Computed values

β-ZrF4(100) with one extra ZrF4 unit, reaction ZrBr* + F* + SiBr4(g) → ZrBr2* + SiFBr3(g) at the added Zr atom (originally bonded to 6 F), surface unit cell of 1.54 nm² by r2SCAN+rVV10 (remark: not checked against measurements) → ligand-uptake reaction energy -0.32 eV
CdF2(111), reaction Cd(OCH3)* + F* + Si(CH3)3(OCH3)(g) → Cd(OCH3)2* + SiF(CH3)3(g) at a top Cd atom (originally bonded to 7 F), 1.50 nm² cell by ωB97M-V//r2SCAN+rVV10 (remark: not checked against measurements; a state may be metastable) → ligand-uptake reaction energy -0.19 eV
fluorine-terminated m-HfO2(-111) with a F surface density of 18.3 nm⁻², reaction Hf(acac)* + F* + Sn(acac)2(g) → Hf(acac)2* + SnF(acac)(g) at a top Hf atom (originally bonded to 6 F; already out on the surface, 6.3 Å from its lattice site), reconstructed surface, 1.31 nm² cell by RPBE//r2SCAN+rVV10 (remark: not checked against measurements; the surface has many rebuilt forms, and lower ones may exist; the surface is metastable, as it has a lower form) → ligand-uptake reaction energy -0.30 eV
alpha-AlF3 (01-12), 6-fold coordinated site, reaction Al(hfac)* + F* + Hhfac(g) → Al(hfac)2* + HF(g) at a top Al atom (originally bonded to 6 F), surface unit cell of 1.92 nm² by rev-vdW-DF2//r2SCAN+rVV10 (remark: not checked against measurements; a state may be metastable) → ligand-uptake reaction energy 0.37 eV
fluorinated bixbyite Y2O3(111), with 3.1 F per nm², reaction Y* + F* + HI(g) → YI* + HF(g) at a top Y atom (originally bonded to 3 O and 3 F), 1.94 nm² cell by rev-vdW-DF2//r2SCAN+rVV10 (remark: not checked against measurements; a state may be metastable) → ligand-uptake reaction energy 0.17 eV
bare rutile TiO2(110), reaction Ti(tfac)2* + Htfac(g) → Ti(tfac)3* + H* (on O) (tfac = trifluoroacetylacetonate) at a top Ti atom (originally bonded to 5 O), 1.15 nm² cell by RPBE//r2SCAN+rVV10 (remark: not checked against measurements; a state may be metastable; crowded by its periodic images; sensitive to the slab's thickness) → ligand-uptake reaction energy 0.84 eV
ZnF2 (110) surface, reaction Zn* + F* + Hdmae(g) → Zn(dmae)* + HF(g) (dmae = 2-dimethylaminoethoxide) at a top Zn atom (originally bonded to 5 F), surface unit cell of 1.65 nm² by ωB97M-V//r2SCAN+rVV10 (remark: not checked against measurements) → ligand-uptake reaction energy -1.23 eV
fluorine-terminated m-HfO2(-111) with a F surface density of 18.3 nm⁻², reaction Hf* + en(g) → Hf(en)* (en = ethylenediamine) at a top Hf atom (originally bonded to 6 F; already out on the surface, 6.3 Å from its lattice site), reconstructed surface, 1.31 nm² cell by ωB97M-V//r2SCAN+rVV10 (remark: not checked against measurements; includes a rearrangement of the surface; the surface has many rebuilt forms, and lower ones may exist; the surface is metastable, as it has a lower form) → ligand-uptake reaction energy -3.11 eV
LaF3 (0001) surface, reaction La(tfac)* + F* + Htfac(g) → La(tfac)2* + HF(g) (tfac = trifluoroacetylacetonate) at a top La atom (originally bonded to 9 F), surface unit cell of 1.33 nm² by r2SCAN+rVV10 (remark: not checked against measurements; a state may be metastable) → ligand-uptake reaction energy 0.03 eV
GaF3(01-12) with an extra GaF3 formula unit, reaction Ga(NMe2)2* + F* + Ga(NMe2)3(g) → Ga(NMe2)3* + GaF(NMe2)2(g) at the added Ga atom (originally bonded to 6 F), surface unit cell of 2.01 nm² by r2SCAN+rVV10 (remark: not checked against measurements; a state may be metastable) → ligand-uptake reaction energy 0.22 eV
fluorinated rutile SnO2(110), with 9.3 F per nm², reaction Sn* + THF(g) → Sn(THF)* at a top Sn atom (originally bonded to 5 O and 1 F), 1.29 nm² cell by HSE06-D3(BJ)//r2SCAN+rVV10 (remark: not checked against measurements; a state may be metastable; sensitive to the slab's thickness) → ligand-uptake reaction energy 0.94 eV
HfOF2 in amorphous form, reaction Hf(NMe2)3* + F* + HNMe2(g) → Hf(NMe2)4* + HF(g) at a top Hf atom (originally bonded to 6 F), surface unit cell of 1.39 nm² by r2SCAN+rVV10 (remark: not checked against measurements; one site of one small amorphous model) → ligand-uptake reaction energy 1.59 eV